At the r2SCAN+rVV10 level, Ca2AlNbO6 (space group Fm-3m) shows a ρ$_{calc}$ of 4.39 g cm⁻³, a decomposition energy (negative if stable) of 53 meV/atom and a crystal binding energy relative to isolated atoms of 6.50 eV per atom.
According to r2SCAN, against HSE06's band edges, gold on the bismuth site in α-dibismuth trimolybdenum dodecaoxide has an E$_C$ − E$_D$ of 2.77 eV, an acceptor CTL w.r.t. VBM of 1.75 eV and a depth of the deepest CTL from the closest band edge of 1.79 eV.